Calculated properties

formula  space group  system  theory  remark  result
interstitial H in amorphous In-Hf oxide (In:Hf = 5:1)  -  155-atom sample no. 4  HSE06 + transition-state theory with r2SCAN prefactors  a learned potential made the glass; the activation energy is too high, to judge by measurements on In-Ga-Zn oxides  log₁₀(D / cm² s⁻¹) in charge state +1 at 100 °C -18.4; log₁₀(D / cm² s⁻¹) in charge state +1 at 200 °C -14.8; log₁₀(D / cm² s⁻¹) in charge state +1 at 300 °C -12.4; log₁₀(D / cm² s⁻¹) in charge state +1 at 400 °C -10.7
α-cristobalite SiO2(101) surface with 4.9 single silanol groups per nm²  -  band of the C-C stretch of CH bonded to two C and Hf (the higher in wavenumber of 2 such; 2 modes per cell) at the reacting site before the step O-Hf(C5H5)(NMe2)(OH)* + H2O → O-Hf(C5H5)(OH)2* + HNMe2 (earlier: HfCp(NMe2)3 binds at O-H and loses NMe2 as HNMe2, then H2O replaces the grafted group's NMe2 with OH, releasing HNMe2), cell area 1.6 nm²  PBEsol  not checked against measurements; rough, from few k-points  total in-plane IR intensity per cell (both components added) 1.4 km/mol
an extra Tl atom in porous organosilicate glass (SiCOH) with two methyl groups to three Si  -  Fermi level at mid-gap  r²SCAN  not checked against measurements; the glass is a bond-switching model  q of the most stable charge state 1 e
Si  Fd-3m  Cd on Si's site at the perfect screw dislocation, Burgers vector 1/2⟨110⟩, line along ⟨110⟩, core structure: glide set, reconstructed with a double period, one defect per 15.4 Å of line  dielectric-dependent r2SCAN hybrid on r2SCAN geometries  the same calculation in r2SCAN missed its lab check  segregation energy from the bulk (charge state -1) to the dislocation core (charge state 0), Fermi level at mid-gap, sign chosen so that positive means attraction 1.29 eV